DFT results

We ran DFT-PBEsol on a neutral vacancy on the palladium sublattice (V_Pd) in SnPd₂Ca [Pmmn, No. 59] (32 atoms per supercell, pure elements as reference) and found that its formation energy is 1.0 eV.
We ran DFT-HSE06 on a (110) film of RhPt4 (about 9 Å thick ({210} on the underlying cubic axes), with Pd for the outermost Pt) and found that its theoretical band gap is 0.0 eV.
When ZnCd₂NAs [P2₁/m, No. 11] is calculated with DFT-r2SCAN, the volume is 18 Å³/atom.
When aluminum replacing indium (Al_In) in InNi₂U₂ [P4/mbm, No. 127] (1 of 6 replaced) is calculated with DFT-r2SCAN, the density of states within about 0.4 eV of the Fermi level is 1.288 states/eV per atom, the net spin moment of the cell is 23.4 μB and the largest spin moment on one atom is 1.979 μB.
We ran DFT-r2SCAN on bismuth replacing tellurium (Bi_Te) (next to 3 Sc) in Sc₂SrTe₄ [P2₁/m, No. 11] (1 of 16 replaced) and found that its lattice constant a is 4.269 Å, its lattice constant b is 14.67 Å, its lattice constant c is 7.306 Å, its mean distance from the doped site to its 3 nearest neighbours is 2.965 Å and its change in volume per atom is 0.102 %.
When Mo₃V [Fm-3m, No. 225] is calculated with PBEsol+DMFT, the largest lasting moment of a d shell in the paramagnet is 0.069 μB and the largest instantaneous moment of a d shell is 1.827 μB.
When Fe₂CaBa₃O₉ [P-3m1, No. 164] is calculated with SCAN+rVV10, the largest spin moment on one atom is 2.364 μB.
We ran DFT-r2SCAN on a HfTlSe₂Cl(010) slab [P2₁/m, No. 11] (d_slab = 11.3 Å) and found that its surface energy is 0.3 J/m2.